Simulation summary

r2SCAN+rVV10 with HSE06 band edges predicts that the hexagonal La(0001)/CaSO4(001) interface (remark: this method failed a lab check: a barrier's change between two metals on one substrate) has an electron barrier of 2.05 eV and a hole barrier of 6.17 eV. r2SCAN with HSE06 band edges predicts that a ZrPd3 contact on N-terminated diamond(100) (remark: this method failed its lab check) has an electron barrier of 3.27 eV and a hole barrier of 2.02 eV. r2SCAN with HSE06 band edges gives a Co2Si contact on Si(111), with interfacial Pt (remark: this method failed its lab check) an electron barrier of 0.56 eV and a hole barrier of 0.56 eV. r2SCAN+rVV10 with HSE06 band edges gives the NaF(110)/Sn(100) interface an electron barrier of 3.62 eV.